{"compound": "orthorhombic BaHgGeSe4", "space_group": "Ama2, orthorhombic", "method": "DFT-HSE06", "electronic permittivity": 6.03, "refractive index": 2.46, "birefringence": 0.360, "reflectance below the gap": 0.177, "electronic polarisability [Å³ per formula unit]": 31.3}
{"compound": "SrGa2Se4", "space_group": "Cccm", "method": "r2SCAN and r2SCAN+rVV10", "electronic permittivity": 5.82, "ionic permittivity": 3.93, "refractive index": 2.41, "birefringence": 0.312, "reflectance below the gap": 0.171, "electronic polarisability [Å³ per formula unit]": 27.3}
{"compound": "orthorhombic perovskite NdCoO3", "method": "r2SCAN+U", "electronic permittivity": 6.95, "ionic permittivity": 12.3, "refractive index": 2.64, "birefringence": 0.043, "reflectance below the gap": 0.203, "electronic polarisability [Å³ per formula unit]": 8.56}
{"compound": "schafarzikite (FeSb2O4)", "method": "DFT-HSE06", "electronic permittivity": 4.35, "refractive index": 2.09, "birefringence": 0.071, "reflectance below the gap": 0.124, "electronic polarisability [Å³ per formula unit]": 14.1}
{"compound": "trigonal SrFeIrO6", "space_group": "P312, trigonal", "method": "r2SCAN+U and PBEsol+U", "electronic permittivity": 12.0, "ionic permittivity": 14.2, "refractive index": 3.46, "birefringence": 1.477, "reflectance below the gap": 0.304, "electronic polarisability [Å³ per formula unit]": 23.0}
{"compound": "Cs2CaH4", "space_group": "I4/mmm", "method": "DFT-r2SCAN", "electronic permittivity": 3.02, "ionic permittivity": 4.78, "refractive index": 1.74, "birefringence": 0.013, "reflectance below the gap": 0.073, "electronic polarisability [Å³ per formula unit]": 15.7}
{"compound": "BiOS", "space_group": "I4/mmm", "method": "DFT-HSE06", "electronic permittivity": 8.11, "refractive index": 2.85, "birefringence": 0.160, "reflectance below the gap": 0.231, "electronic polarisability [Å³ per formula unit]": 9.38}
{"compound": "monoclinic LiSrBO3", "space_group": "P2_1/c, monoclinic", "method": "DFT-HSE06", "electronic permittivity": 2.72, "refractive index": 1.65, "birefringence": 0.079, "reflectance below the gap": 0.060, "electronic polarisability [Å³ per formula unit]": 6.10}
{"compound": "monoclinic PbCu2O2", "space_group": "C2/c, monoclinic", "method": "DFT-HSE06", "electronic permittivity": 6.62, "refractive index": 2.57, "birefringence": 0.109, "reflectance below the gap": 0.194, "electronic polarisability [Å³ per formula unit]": 11.7}
{"compound": "monoclinic Zn2V3O8", "space_group": "C2/m, monoclinic", "method": "r2SCAN+U and HSE06", "electronic permittivity": 5.13, "ionic permittivity": 32.2, "refractive index": 2.26, "birefringence": 0.431, "reflectance below the gap": 0.150, "electronic polarisability [Å³ per formula unit]": 19.1}
{"compound": "Zn3V2TeO10", "space_group": "P21/c", "method": "DFT-r2SCAN", "electronic permittivity": 4.04, "ionic permittivity": 8.59, "refractive index": 2.01, "birefringence": 0.154, "reflectance below the gap": 0.112, "electronic polarisability [Å³ per formula unit]": 26.1}
{"compound": "glaserite-type Na3Fe(PO4)2", "method": "DFT-HSE06", "electronic permittivity": 2.90, "refractive index": 1.70, "birefringence": 0.095, "reflectance below the gap": 0.067, "electronic polarisability [Å³ per formula unit]": 14.6}
{"compound": "tetragonal GdAgSe2", "space_group": "I4_1md, tetragonal", "method": "r2SCAN+rVV10 and PBEsol", "remark": "has imaginary modes", "electronic permittivity": 12.1, "refractive index": 3.47, "birefringence": 0.427, "reflectance below the gap": 0.306, "electronic polarisability [Å³ per formula unit]": 18.5, "highest polar longitudinal frequency [cm-1]": 206}
{"compound": "orthorhombic FeF2", "space_group": "Pbcn, orthorhombic", "method": "DFT-HSE06", "electronic permittivity": 2.41, "refractive index": 1.55, "birefringence": 0.015, "reflectance below the gap": 0.047, "electronic polarisability [Å³ per formula unit]": 2.80, "measured": "FeF2 (P42/mnm): refractive index 1.528 (at 589 nm, along c)"}
{"compound": "rhombohedral LiSr3Be3(BO3)3F4", "space_group": "R3m, rhombohedral", "method": "DFT-r2SCAN", "electronic permittivity": 2.50, "ionic permittivity": 4.95, "refractive index": 1.58, "birefringence": 0.056, "reflectance below the gap": 0.051, "electronic polarisability [Å³ per formula unit]": 20.9}
{"compound": "tetragonal Ca2TiO4", "space_group": "I4/mmm, tetragonal", "method": "DFT-HSE06", "electronic permittivity": 4.25, "refractive index": 2.06, "birefringence": 0.006, "reflectance below the gap": 0.120, "electronic polarisability [Å³ per formula unit]": 10.7}
{"compound": "Cs2AgSbCl6 double perovskite", "method": "DFT-HSE06", "electronic permittivity": 3.94, "refractive index": 1.99, "birefringence": 0.000, "reflectance below the gap": 0.109, "electronic polarisability [Å³ per formula unit]": 35.4}
{"compound": "II-Ni4Nb2O9", "method": "DFT-HSE06", "electronic permittivity": 4.83, "refractive index": 2.20, "birefringence": 0.064, "reflectance below the gap": 0.140, "electronic polarisability [Å³ per formula unit]": 21.3}
{"compound": "tetragonal K2MnV2O7", "space_group": "P-42_1m, tetragonal", "method": "r2SCAN+U and HSE06", "electronic permittivity": 2.89, "ionic permittivity": 3.80, "refractive index": 1.70, "birefringence": 0.158, "reflectance below the gap": 0.067, "electronic polarisability [Å³ per formula unit]": 18.9}
{"compound": "monoclinic BaWF6", "space_group": "C2/m, monoclinic", "method": "r2SCAN+U and HSE06", "remark": "has imaginary modes", "electronic permittivity": 2.40, "refractive index": 1.55, "birefringence": 0.045, "reflectance below the gap": 0.046, "electronic polarisability [Å³ per formula unit]": 9.16, "highest polar longitudinal frequency [cm-1]": 601}
{"compound": "rhombohedral Cu3NbTeSe3", "space_group": "R3m, rhombohedral", "method": "DFT-HSE06", "electronic permittivity": 6.70, "refractive index": 2.59, "birefringence": 0.062, "reflectance below the gap": 0.196, "electronic polarisability [Å³ per formula unit]": 29.6}
{"compound": "monoclinic SrYF5", "space_group": "C2/c, monoclinic", "method": "DFT-r2SCAN", "electronic permittivity": 2.37, "ionic permittivity": 13.7, "refractive index": 1.54, "birefringence": 0.023, "reflectance below the gap": 0.045, "electronic polarisability [Å³ per formula unit]": 7.13}
{"compound": "HgZnTe2", "space_group": "P-4m2", "method": "DFT-HSE06", "electronic permittivity": 9.16, "refractive index": 3.03, "birefringence": 0.004, "reflectance below the gap": 0.253, "electronic polarisability [Å³ per formula unit]": 21.8}
{"compound": "monoclinic Ca2MgPtO6", "space_group": "P2_1/c, monoclinic", "method": "DFT-HSE06", "electronic permittivity": 11.7, "refractive index": 3.42, "birefringence": 0.738, "reflectance below the gap": 0.300, "electronic polarisability [Å³ per formula unit]": 21.5}